Computed values

crystal  symmetry  theory  D$_{calc}$ [g/cc]  signed distance to the hull of all other phases (positive above) [meV per atom]  cohesion energy [eV per atom]  density of states at the Fermi level [per eV per atom]
Cu$_{3}$SbTe$_{4}$  I-42m  r2SCAN+rVV10  6.23  28  3.21  0.25